## VNiGa(11-20) (P-6m2), 4.1 Å film
PBEsol+DMFT results
maximum long-time d-shell magnetic moment in the paramagnetic phase: 0.839 Bohr magnetons
max. instantaneous d moment: 2.118 Bohr magnetons
quasiparticle mass enhancement: 1.682

## MoSi2 (moly disilicide) (Pnma), point defect Re_Mo, 25% Re
PBEsol+DMFT results
maximum long-time d-shell magnetic moment in the paramagnetic phase: 0.000 Bohr magnetons
max. instantaneous d moment: 1.683 Bohr magnetons

## Ti3VC2 (P63/mmc)
PBEsol+DMFT results
maximum long-time d-shell magnetic moment in the paramagnetic phase: 1.096 Bohr magnetons
max. instantaneous d moment: 2.333 Bohr magnetons

## CrWN2 (Cm), point defect Co_Cr, 1 in 8
PBEsol+DMFT results
maximum long-time d-shell magnetic moment in the paramagnetic phase: 2.646 Bohr magnetons
max. instantaneous d moment: 2.976 Bohr magnetons

## MgMoFe4 (F-43m), point defect W_Mo, 1 in 4
PBEsol+DMFT results
maximum long-time d-shell magnetic moment in the paramagnetic phase: 1.062 Bohr magnetons
max. instantaneous d moment: 2.070 Bohr magnetons

## LuPdSi (Fdd2)
PBEsol+DMFT results
maximum long-time d-shell magnetic moment in the paramagnetic phase: 0.000 Bohr magnetons
max. instantaneous d moment: 0.767 Bohr magnetons
quasiparticle mass enhancement: 1.005

## Fe2Si (diiron silicide) (P-3m1), vanadium substituting for Fe (next to 2 Fe and 6 Si), 1 in 24
PBEsol+DMFT results
maximum long-time d-shell magnetic moment in the paramagnetic phase: 2.269 Bohr magnetons
max. instantaneous d moment: 2.549 Bohr magnetons

## corundum-type dititanium trioxide (R-3c), point defect F_O, 16.7% F
PBEsol+DMFT results
maximum long-time d-shell magnetic moment in the paramagnetic phase: 0.241 Bohr magnetons
max. instantaneous d moment: 1.374 Bohr magnetons